Simulation summary

We ran PBEsol on Bi substituting for Se (site 1 of 9) in Hf3Zr2SSe9 (space group P3m1) (1 in 36) (remark: doubtful: the moment doesn't fit the electron count, so bands are partly filled on this k-mesh) and found that its calculated HOMO-LUMO gap is 0.000 eV.
We ran LDA on Zn on the Ga site in Ga2AgAsSe2 (space group I-4m2, no. 119) (1 of 10 replaced) and found that its calculated HOMO-LUMO gap is 0.000 eV.
When Re on the Cd site in stannite-type CdCu2SiTe4 (1 of 4 replaced) is calculated with r2SCAN (remark: doubtful: the moment doesn't fit the electron count, so bands are partly filled on this k-mesh), the calculated HOMO-LUMO gap is 0.000 eV.
We ran PBE0 on Sn on the Ge site in Au2BaGeTe4 (space group I222, no. 23) (1 of 4 replaced) and found that its calculated HOMO-LUMO gap is 1.104 eV.
We ran DSH on As on the S site in TaRb3S2Se2 (space group Fmm2, no. 42) (with 12.5% arsenic) and found that its calculated HOMO-LUMO gap is 2.067 eV, its total magnetization of the cell is 1 Bohr magnetons and its largest single-site spin moment (m_max) is 0.397 Bohr magnetons.
We ran HSE06@PBE on As on the P site (site 4 of 6) in AlGaIn4P6 (space group P3m1, no. 156) (1 of 18 replaced) and found that its calculated HOMO-LUMO gap is 1.419 eV.
When Te on the Br site in PdSe6Br2 (space group P-1, no. 2) (1 of 6 replaced) is calculated with DD-r2SCANH, the calculated HOMO-LUMO gap is 0.700 eV, the total magnetization of the cell is 1 Bohr magnetons and the largest single-site spin moment (m_max) is 0.325 Bohr magnetons.
When vanadyl molybdate (VMoO5) (space group P4/n, no. 85) is calculated with optB88-vdW, the calculated HOMO-LUMO gap is 0.000 eV.
We ran HISS on Re on the Sb site (next to 6 Se) in Sb2Se2Te (space group R3m, no. 160) (1 of 14 replaced) and found that its calculated HOMO-LUMO gap is 0.185 eV, its total magnetization of the cell is 2 Bohr magnetons and its largest single-site spin moment (m_max) is 1.463 Bohr magnetons.
When a neutral N vacancy (site 8 of 8) in Sc4InGa3N8 (space group P3m1) (48-atom cell) is calculated with DD-r2SCANH, the calculated HOMO-LUMO gap is 1.236 eV, the total magnetization of the cell is 1 Bohr magnetons and the largest single-site spin moment (m_max) is 0.104 Bohr magnetons.
We ran PBEsol on a neutral Cd vacancy (site 1 of 3) in Cd3Hg3SeTe5 (space group Pmm2) (24-atom cell) and found that its calculated HOMO-LUMO gap is 0.000 eV.
When Nb2TaP3 (space group Cm, no. 8) is calculated with vdW-DF-C09, the calculated HOMO-LUMO gap is 0.000 eV.
When Pd substituting for Si in stannite Cu2HgSiTe4 (space group I-42m) (1 in 4) is calculated with HSE06 (remark: doubtful: the run may have ended in a false, metastable or unconverged electronic or spin state), the calculated HOMO-LUMO gap is 0.000 eV.
We ran HSE06+D3(BJ) on Bi substituting for Te (site 1 of 4) in AuGaTe2 (space group P1) (1 in 12) and found that its calculated HOMO-LUMO gap is 0.000 eV.
When Sb on the Se site (site 2 of 4) in Ga3InSe4 (space group Pmm2, no. 25) (1 of 16 replaced) is calculated with HSE12, the calculated HOMO-LUMO gap is 0.000 eV.
When Sb on the Ge site in Y8CGe3Te4 (space group R-3m, no. 166) (1 of 6 replaced) is calculated with HSE06, the calculated HOMO-LUMO gap is 0.000 eV.
We ran HSE06 on Pt on the Al site (site 2 of 2) in monocalcium aluminate (CaAl2O4) (space group P21/m, no. 11) (with 12.5% platinum) and found that its calculated HOMO-LUMO gap is 2.581 eV, its total magnetization of the cell is 1 Bohr magnetons and its largest single-site spin moment (m_max) is 0.619 Bohr magnetons.
When Au on the Cd site (site 2 of 2) in Al3InCd2O8 (space group Cm, no. 8) (1 of 4 replaced) is calculated with PBEsol, the calculated HOMO-LUMO gap is 0.240 eV.
We ran r2SCAN on a neutral Ge vacancy (next to 4 Ge) in Ge3Si2 (space group I41/amd) (30-atom cell) and found that its calculated HOMO-LUMO gap is 0.000 eV.
We ran rev-vdW-DF2 on As substituting for Se in TiPt2S5Se (space group P3m1) (1 in 4) and found that its calculated HOMO-LUMO gap is 0.000 eV.
When Cr on the Fe site (site 2 of 2) in orthorhombic iron disilicide (1 of 8 replaced) is calculated with HISS+SOC, the calculated HOMO-LUMO gap is 1.380 eV.
We ran PBEsol on a neutral In vacancy (site 2 of 3) in In3PAs2 (space group P21) (24-atom cell) and found that its calculated HOMO-LUMO gap is 0.000 eV.
We ran optB88-vdW on P substituting for O (next to 2 Ca, 1 La and 1 Nb) in Ca2LaNbO6 (space group R3) (1 in 18) and found that its calculated HOMO-LUMO gap is 0.349 eV.
When a neutral Te-on-W antisite (next to 5 S and 1 Te) in W2S3Te (space group P2/m) (24-atom cell) is calculated with HSE06+D3(BJ), the calculated HOMO-LUMO gap is 0.000 eV.
We ran r2SCAN+D3(BJ)-ATM on Si on the P site in Ca3Sr3As4P2 (space group P-62m, no. 189) (1 of 6 replaced) and found that its calculated HOMO-LUMO gap is 0.000 eV.
When Zn on the Co site in AlCoLa2O6 (space group R-3, no. 148) (1 of 4 replaced) is calculated with HSE06, the calculated HOMO-LUMO gap is 0.000 eV, the total magnetization of the cell is 1 Bohr magnetons and the largest single-site spin moment (m_max) is 0.057 Bohr magnetons.
When Sb on the Se site (site 3 of 4) in SnTiS2Se2 (space group P3m1, no. 156) (1 of 16 replaced) is calculated with r2SCAN+D3(BJ), the calculated HOMO-LUMO gap is 0.000 eV.
We ran PBEsol on Au substituting for Sn in kesterite Cu2ZnSnSe4 (space group I-4) (1 in 5) and found that its calculated HOMO-LUMO gap is 0.000 eV.
We ran PBEsol on a neutral Hg-on-Cd antisite in CdHgSSe (space group Pmn21) (32-atom cell) and found that its calculated HOMO-LUMO gap is 0.000 eV.
When a neutral P vacancy (site 1 of 4) in Nb8As3P5 (space group Amm2) (32-atom cell) is calculated with PBEsol, the calculated HOMO-LUMO gap is 0.000 eV.
When B on the C site in Si4CGe3 (space group Pmm2, no. 25) (1 of 4 replaced) is calculated with HSE06, the calculated HOMO-LUMO gap is 0.000 eV.
We ran PBEsol on BiHg5Te6 (space group P1, no. 1) (two dopants in close proximity) and found that its calculated HOMO-LUMO gap is 0.000 eV.